Computed values

r²SCAN run on AlSiSe3 [#162] finished: magnetic moment per atom = 0.00 Bohr magnetons per atom
r²SCAN run on MgHf2N3 [#62] finished: magnetic moment per atom = 0.00 Bohr magnetons per atom
r²SCAN run on Nb2Mn3Co [#194] finished: magnetic moment per atom = 0.00 Bohr magnetons per atom
r²SCAN run on Ge2AsS2 [#12] finished: magnetic moment per atom = 0.00 Bohr magnetons per atom
r²SCAN run on CaCoGeH [P4/nmm] finished: magnetic moment per atom = 0.00 Bohr magnetons per atom
r2SCAN+rVV10 run on Rb2Cu2ZrS4 [#12] finished: magnetic moment per atom = 0.00 Bohr magnetons per atom
r²SCAN run on Y2FeC4 [#72] finished: magnetic moment per atom = 0.00 Bohr magnetons per atom
r2SCAN+rVV10 run on Tl2Re3Se6 [#15] finished: magnetic moment per atom = 0.00 Bohr magnetons per atom
BEEF-vdW run on Gd2W4O15 [#14] (remark: the magnetic order is undecided) finished: magnetic moment per atom = 0.00 Bohr magnetons per atom
rev-vdW-DF2 run on LaSbOSe2 [P4/nmm] finished: magnetic moment per atom = 0.00 Bohr magnetons per atom
r²SCAN run on La5B4N9 [#57] finished: magnetic moment per atom = 0.00 Bohr magnetons per atom
r²SCAN run on Ba2BiNbO6 [#148] finished: magnetic moment per atom = 0.00 Bohr magnetons per atom
r²SCAN run on MnFePd6 [#123] finished: magnetic moment per atom = 1.16 Bohr magnetons per atom
r2SCAN+rVV10 run on AgSb [Pmma] finished: magnetic moment per atom = 0.00 Bohr magnetons per atom
GGA-PBEsol run on Nb8FeRh23 [#123] finished: magnetic moment per atom = 0.00 Bohr magnetons per atom
r²SCAN run on La8P4Se3 [#12] finished: magnetic moment per atom = 0.00 Bohr magnetons per atom